DFT results

orthorhombic Ag6Ba3Ga8Pd2Sr (Fmm2) by PET-MAD-S 1.6 (machine-learned potential) -> cell volume per atom 23 A^3/atom
hexagonal lanthanum yttrium oxide (P-6m2) by HSE06 -> a-axis lattice constant 6.136 Å, length of lattice vector c 3.136 Å, density 4.478 g/cm³, avg. NN distance r_NN 2.331 Å, mean bond length at the Y site for 6-fold coordination 2.307 Å
orthorhombic SbSc5Si2 (Fmmm), V_Sc[0] (4-fold site), 32-atom cell, chemical potentials of the pure elements by r2SCAN+SOC (remark: doubtful: it includes the strain energy of another functional's geometry) -> energy of formation 1.5 eV
tetragonal MoW5 (P4/mmm) by r2SCAN+SOC -> cell volume per atom 16 A^3/atom
Li3YAs2 (P-3m1), (10-10) surface, 10.9 Å film by PBEsol (remark: doubtful: the gap is so narrow that the bands may be crossed or inverted) -> computed E_g (direct) 0.280 eV
triclinic Al3Ga3InSb7 (P1), O_i[0], calculated in a cell of 28 atoms by r²SCAN -> maximum host-atom displacement 0.534 Å
rhombohedral Mn3O7Zn (R-3), Cd_Zn, 1-in-4 replacement by r²SCAN (remark: not the ground state) -> energy of substitution 0.9 eV
Zr2MnRh (P4/mmm) by HISS -> mean Fermi velocity ⟨v_F⟩ 4.797 10⁵ m/s
Co4NiCu (P3m1), (11-20) surface, 4.9 Å film by PBEsol -> surface energy γ 2.8 J m⁻²
Au4Ag7 (P-6m2), neutral Au-on-Ag antisite (11-fold site), 33-atom cell by r²SCAN -> average outward relaxation of the first-neighbor shell around the defect -0.002 Å, maximum host-atom displacement 0.033 Å
tetragonal Al2CuRh3 (P4/mmm) by r²SCAN -> a-axis lattice constant 2.967 Å, length of lattice vector c 8.879 Å
orthorhombic pentafluorophenylsilver (Cmcm) by HSE06+D3 -> computed largest energy gap near the Fermi level 4.132 eV, computed energy separation between the highest filled and lowest empty states 4.132 eV
orthorhombic ordered BaS0.2Se0.8 (Immm) by PBEsol -> formation energy per atom -2.1 eV/atom
trigonal S6Sn2Zr (P-31m), two-dimensional (2D) nanosheet, 1L nanosheet by HISS+SOC (remark: doubtful) -> reciprocal of the direction-averaged inverse hole effective mass 0.621 mₑ
Zr2Ti3Ni2 (C2/m), Au substituting for Ni, 1 in 8 by AM05 (remark: doubtful: it includes the strain energy of another functional's geometry) -> energy of substitution 0.1 eV
tetragonal Al5Ni2Ti(100) slab (I4/mmm), 7.8-Å-thick slab by HSE06 -> electron work function 4.5 eV
hexagonal PPtTb (P-6m2) by PBEsol -> a-axis lattice constant 4.097 Å, length of lattice vector c 3.813 Å, density 11.53 g/cm³, avg. NN distance r_NN 2.590 Å, minimum atomic pair distance r_min 2.366 Å
hexagonal Ge3RuSr(11-20) slab (P63/mmc), 12.3-Å-thick slab by r2SCAN+SOC (remark: doubtful: it includes the strain energy of another functional's geometry) -> surface energy γ 1.0 J m⁻²
monoclinic Ge2La6Se3Si (C2/m), V_La[0] (next to 1 Ge, 3 Se and 2 Si), 36-atom cell, chemical potentials of the pure elements by PET-OMat-S (machine-learned potential) -> energy of formation 4.6 eV
tetragonal CuSb2U(101) slab (P4/nmm), 11.7-Å-thick slab by rVV10 (remark: doubtful: it includes the strain energy of another functional's geometry) -> surface energy γ 0.9 J m⁻²
monoclinic Au2Pd6Zr (C2/m) by PBEsol -> computed electronic band gap 0.0 eV
orthorhombic Al2IrLa(001) slab (Cmcm), 11.0-Å-thick slab by SevenNet-0 (machine-learned potential) -> surface energy γ 1.0 J m⁻²
Ag3GaTe4 (I-42m), neutral Te vacancy, 32-atom cell by PBEsol -> near-Fermi-level density of states (DOS, window half-width ≈ 0.4 eV) 0.510 states/eV per atom
monoclinic RhS3Sb (P21/m), two-dimensional (2D) nanosheet, 3L by r2SCAN+D3(BJ)+SOC -> CBM depth below vacuum 4.8 eV
hexagonal AuGaZr(11-20) slab (P63mc), 8.7-Å-thick slab by r2SCAN+SOC -> near-Fermi-level density of states (DOS, window half-width ≈ 0.2 eV) 0.709 states/eV per atom
monoclinic Al2GaInN4 (Pm), V_Al[0] (site 3 of 4), 32-atom cell, chemical potentials of the pure elements by PBEsol (remark: doubtful: the cell, or its vacuum, may be too small for this result) -> energy of formation 8.5 eV
triclinic S4Si3SnTe4 (P1) by HSE06+D3(BJ) -> onset of the high-absorption region (α ≥ 10/μm) 2.639 eV, reflectivity R(λ = 589 nm) 22.80 %, refractive index at a wavelength of 589 nm 2.828, optical extinction coefficient at a wavelength of 589 nm 0.010, refractive index at a wavelength of 193 nm 2.324, optical extinction coefficient at a wavelength of 193 nm 1.665
orthorhombic CoFe3Ni8 (Cmmm), Co_Fe[0] (next to 1 Co and 11 Ni), calculated in a cell of 24 atoms by r²SCAN -> near-Fermi-level density of states (DOS, window half-width ≈ 0.4 eV) 0.632 states/eV per atom, electron spin polarization in an energy window around E_F -56.95 %, total spin moment per cell 32.46 Bohr magnetons, highest spin moment of any atom 3.153 Bohr magnetons
InGa5Sb3As3 (Pmm2) by PBEsol+D3(BJ) (remark: doubtful: it includes the strain energy of another functional's geometry) -> formation energy per atom -0.1 eV/atom
hexagonal CoHf3Sb2Zr3 (P-62m), Sc_Hf, 16.7% Sc doping by WC -> near-Fermi-level density of states (DOS, window half-width ≈ 0.4 eV) 0.900 states/eV per atom
orthorhombic AuSr2Zn3 (Fmmm), Ga_Zn (site 2 of 2), 1-in-18 replacement by r2SCAN+D3(BJ)-ATM -> energy of substitution -0.5 eV
tetragonal indium arsenide (P42/mnm), H_i[0], 32-atom supercell, In-rich conditions by PBEsol+D3 (remark: doubtful: it includes the strain energy of another functional's geometry) -> energy of formation 0.8 eV